{"formula": "InBPAs", "sg": "P3m1", "xc": "HSE06", "calculated band gap [eV]": 0.59}
{"formula": "ScIr2Ga", "sg": "Fm-3m", "case": "-1% biaxial strain in the (110) plane", "xc": "SCAN+rVV10", "calculated band gap [eV]": 0.00}
{"formula": "chalcopyrite zinc tin phosphide", "sg": "I-42d", "case": "(001) biaxial strain, ε_∥ = +2%, ε_⊥ = 0", "xc": "HSE06", "calculated band gap [eV]": 1.50, "lab value": "unstrained ZnSnP2 (I-42d): band gap = 1.66 eV"}
{"formula": "RbBaHgBi", "sg": "F-43m", "case": "on the lattice of KBaHgBi", "xc": "HSEsol", "calculated band gap [eV]": 0.96}